Calculated properties

At the GW (G₀W₀@HSE06) level, TaBiCaBaO₆ (Cm, #8) shows a calculated bandgap of 4.0 eV.
At the SCAN0 level, Zn₂Cd₂S₃Te (R3m, #160) shows a calculated bandgap of 1.4 eV.